GGA-PBE predicts that the rhombohedral Ga₅N₂P₂As (112̄0) surface (#160) (3.6 Å film) has an ionization potential of 5.65 eV.

r²SCAN+rVV10 gives a 2D sheet of monoclinic AlB₅N₆ (#8) (1 layer) (remark: doubtful) an ionization potential of 5.82 eV.